Simulation summary

According to r2SCAN, Tb2Te4O11 (space group C2/c) (at 300 K) has a median speed (heat carriers along the worst direction) of 1.5 km/s and a median lifetime (heat carriers along the worst direction) of 13 ps.

At the r2SCAN+U level, MnBO3 (space group C2/c) (at 300 K) shows a median speed (heat carriers along the worst direction) of 2.4 km/s and a median lifetime (heat carriers along the worst direction) of 5.4 ps.

At the r2SCAN+U level, FeSbO4 (iron(III) antimonate) (space group Cmmm) (at 600 K) shows a median speed (heat carriers along the best direction) of 3.5 km/s and a median lifetime (heat carriers along the best direction) of 3.9 ps.

According to r2SCAN+rVV10, ZrSn2Se4 (space group Pbam) (at 300 K) has a median speed (heat carriers along the worst direction) of 0.65 km/s and a median lifetime (heat carriers along the worst direction) of 5.9 ps.

According to r2SCAN, BaSiTeO6 (space group P312) (at 600 K) has a median speed (heat carriers along the best direction) of 2.2 km/s and a median lifetime (heat carriers along the best direction) of 4.2 ps.

According to r2SCAN+rVV10, YBiSe3 (space group R3m) (at 300 K) has a median speed (heat carriers along the worst direction) of 1.4 km/s and a median lifetime (heat carriers along the worst direction) of 120 ps.

According to r2SCAN, calcium ferrite-type CaAl2O4 (space group Pnma) (at 300 K) has a median speed (heat carriers along the worst direction) of 4.5 km/s and a median lifetime (heat carriers along the worst direction) of 5.8 ps.

At the r2SCAN+rVV10 level, ZrP2Se6 (space group R3) (at 600 K) shows a median speed (heat carriers along the best direction) of 1.4 km/s and a median lifetime (heat carriers along the best direction) of 7.5 ps.